First-principles data

r2SCAN meta-GGA run on amorphous In-Ga-Zn-O (In:Ga:Zn = 2:3:1), O atom (bonded to 1 Ga and 2 Zn; to 1 In, 1 Ga and 2 Zn without the defect; 3.01 Å from the defect) at interstitial H (charge +1; as a hydroxyl; nearest metals Ga at 2.3 Å, Ga at 2.5 Å, Ga at 2.5 Å, Ga at 2.9 Å and Zn at 3.0 Å) (remark: not checked against measurements; a learned potential made the glass; includes a lasting rearrangement of the glass; without the cell's charged background, about 0.2 eV higher per unit of positive charge; with the core hole its sign may differ) finished: initial-state ΔBE(O 1s) vs. the O mean in the defect-free film = 0.27 eV, O 1s binding energy shift in the initial-state approximation, relative to the same atom without the defect = -0.43 eV
ωB97M-V/C-PCM//B3LYP-D4 run on Si–O bond scission of Si(OH)₂–O by H₃PO₄ together with the H₃O⁺ cation in water, cyclic Si(OH)₂O(SiH₂O) (cluster model for strained SiO₂), associative mechanism, 3 additional explicit waters, preformed etchant complex at 1 mol/L (remark: this method missed its lab check) finished: Gibbs free energy of activation ΔG‡ at 25 °C for the greatest climb from the reactants or any previously reached minimum = 34.5 kJ mol⁻¹, lg(k/s⁻¹) per bond from Eyring theory at 25 °C and c(preassociated etchant) = 1 mol/L = 6.7